DFT results

According to r²SCAN ΔSCF on r²SCAN+rVV10 geometries, a C atom (bonded to 3 H and C) of intact adsorbed acetic acid on amorphous HfO2 with 6.7 F per nm² (coverage 0.84 per nm²) (remark: not checked against measurements; one small patch, and a learned potential made the glass; the surface is metastable, as it has a lower form; at best metastable, as a reacted form is lower; a bond of the surface opens) has a core-level C 1s binding-energy shift (relative to C bonded to 3 H and C in gaseous AcOH) of 0.01 eV, an initial-state part of the C 1s shift (relative to C bonded to 3 H and C in gaseous AcOH) of 0.98 eV and a final-state (screening) part of the C 1s shift (relative to C bonded to 3 H and C in gaseous AcOH) of -0.97 eV.
According to PBEsol ΔSCF on r²SCAN+rVV10 geometries, a C atom (in C2H7NSi; bonded to 3 H and N; one of 2 alike) of the adsorbed product of the step O-SiH(NMe2)2* + H → O-SiH(NMe2)* + HNMe2 (earlier: SiH(NMe2)3 binds at O-H and loses NMe2 as HNMe2) on α-cristobalite SiO$_{2}$(101) with 4.9 Q³ silanols/nm² (coverage = 0.61/nm2) (remark: not checked against measurements; the product may have lower forms) has a core-level C 1s binding-energy shift (relative to C bonded to 3 H and N in gaseous SiH(NMe2)3) of 0.19 eV.